When the (0 1 1) surface plane of MnP-type palladium monogermanide is calculated with r2SCAN meta-GGA, the r2SCAN molecular adsorption energy of H<sub>2</sub>S is -0.28 eV.
When AgAuAl<sub>2</sub>O<sub>4</sub> (#187) is calculated with r2SCAN meta-GGA, the splitting between the lowest and next conduction bands at the conduction band minimum is 1.79 eV, the smallest energy separation to the next band among states near the valence band maximum is 1.31 eV, the hole effective mass in the lightest direction is 0.50 m_e, the m<sub>h</sub>* along the heaviest direction is 10.62 m_e, the magnitude of the exchange splitting of the valence band edge is 0.00 eV and the splitting between the top two valence bands at the VBM is 1.39 eV.
We ran r2SCAN meta-GGA on the (1 1 1) surface plane of CrB-type HfPt and found that its workfunction is 4.12 eV.
When InAl3P4 (P-43m) is calculated with evGW0 from r²SCAN, the minimum vertical QP gap in eigenvalue-only self-consistent GW with fixed W (evGW0) is 2.76 eV.